First-principles data

compound, symmetry, system, functional, result
GeC (germanium carbide), "P6₃/mmc, #194", -1.2% uniaxial strain along [0001], HSE06 hybrid DFT, calculated band gap 0.97 eV
AgCrNb₂, "P4/mmm, #123", -, MACE-MPA-0 (machine-learned potential), volume per atom 16.5 Å3/atom